Computed values

Q: What does r²SCAN+rVV10 give for an unsupported 8-cation-layer (011) slab cleaved from ferroelectric o-ZrO$_{2}$ (Pca21) (polar axis c, with 2 × (O replaced by 2 F) on each face per 38 Å² cell) (remark: not checked against measurements; it may have no barrier to the lower form; only metastable; the k-mesh can miss a band edge)?
A: The ionisation energy E$_{I}$ on the P+ side is 8.32 eV, the ionization potential of the negatively polarized surface is 9.78 eV, the χ (P⁺ surface) is 4.87 eV, the electron affinity (EA) on the face with negative polarisation charge is 6.33 eV and the theoretical electronic band gap (counting any surface states) is 3.45 eV.

Task: estimate the HSE06 on r²SCAN+rVV10 geometries result for an unsupported (001) nanosheet comprising 8 cationic layers of orthorhombic Pbcn-HfO$_{2}$ (indexed on a 4.9 × 5.7 × 5.2 Å cell, bare) (remark: not checked against measurements; the k-mesh can miss a band edge).
Answer: ionisation potential averaged over the two faces 7.56 eV, electron affinity χ (two-surface average) 2.42 eV and theoretical electronic band gap (counting any surface states) 5.14 eV

Task: estimate the one-shot HSE06 on r²SCAN+rVV10 orbitals and geometries result for an unsupported 6-cation-layer (001) slab cleaved from ferroelectric o-Hf$_{0.5}$Zr$_{0.5}$O$_{2}$ (Pca21) (polar axis c, Hf and Zr in alternate planes, with 3 H2O taken up on each face and 1 × (H⁺ taken off on the positive face and H⁺ added on the negative face) per 26 Å² cell) (remark: not checked against measurements; some molecules are loosely bound and turn easily; sensitive to the arrangement of H; the k-mesh can miss a band edge).
Answer: ionisation energy E$_{I}$ on the P+ side 7.12 eV, ionization potential of the negatively polarized surface 6.18 eV, χ (P⁺ surface) 1.42 eV, electron affinity (EA) on the face with negative polarisation charge 0.48 eV and theoretical electronic band gap (counting any surface states) 5.70 eV